An O atom (bonded to 1 Ga and 2 Zn; 3.24 Å from the defect) at an O vacancy (charge +2; the missing O was bonded to 1 In, 1 Ga and 1 Zn; nearest metals Zn at 2.0 Å, In at 2.3 Å, Ga at 2.9 Å, Zn at 3.2 Å and Ga at 3.3 Å) in amorphous InGaZnO4 of low density (4.75 g/cm³) was studied in LAK on r2SCAN geometries (remark: such values missed their lab check; a learned potential made the glass), where its ¹⁷O NMR quadrupolar coupling parameter C_Q equals 4.32 MHz.